First-principles data

[DFT-LDA] wz-AlN:B,Lu with 8.33% B and 8.33% Lu as percentages of all cation sites, fully relaxed Al₄₀B₄Lu₄N₄₈ supercell, one special quasi-random structure (remark: the same calculation in r2SCAN+rVV10 missed its lab check): electromechanical coupling kt² = 8.8 %
[RPBE//rev-vdW-DF2] reaction Ti(N(CH3)2)3Cp(g) + 2 SiH4(g) → TiSi2(s) + 3 CH3NCH2(g) + 5/2 C2H4(g) + 3 H2(g) (remark: this method missed its lab check, putting depositions too far uphill): electronic reaction energy = 2.63 eV, reaction free energy with each gas at 1 bar (200 °C) = -1.52 eV, reaction free energy with each gas at 1 bar (300 °C) = -2.32 eV, reaction free energy with each gas at 1 bar (400 °C) = -3.12 eV
[LAK with a full core hole on r²SCAN geometries] amorphous InGaZnO4 (cooled at 270 K/ps), O atom (neighbours Ga at 1.86 Å (which has 4 O), In at 2.15 Å (6 O), In at 2.35 Å (6 O), In at 2.45 Å (6 O)), defect-free, quenched sample 1, 1 eV broadening, energy scale calibrated to ZnO's measured peak (remark: not checked against measurements; a learned potential made the glass): peak cross-section of the O K-edge absorption (1st of 5 peaks) = 1.28 Mb, peak cross-section of the O K-edge absorption (2nd of 5 peaks) = 0.73 Mb, peak cross-section of the O K-edge absorption (3rd of 5 peaks) = 0.62 Mb, peak cross-section of the O K-edge absorption (4th of 5 peaks) = 0.43 Mb, peak cross-section of the O K-edge absorption (5th of 5 peaks) = 0.43 Mb
[HSE06 hybrid DFT] monoclinic Ga₂O₃, zinc-on-gallium substitution (ZnGa), charge 0, spin 1/2, on the Ga site with 4 O at a mean 1.84 Å, about Cs symmetry, nucleus: Ga with 6 O at 1.92 to 2.08 Å, 2.05 Å from the atom with the most spin, mean of 2 alike (remark: the isotropic part lacks core polarization): principal ⁶⁹Ga hyperfine value (smallest in size) = -50.2 MHz, principal ⁶⁹Ga hyperfine value (middle in size) = -51.1 MHz, principal ⁶⁹Ga hyperfine value (largest in size) = -52.5 MHz